DFT results

According to r²SCAN-L, LaY2O4 (space group Cmcm) (+1.5% biaxial strain in the (001) plane) has a calculated electronic band gap of 0.00 eV.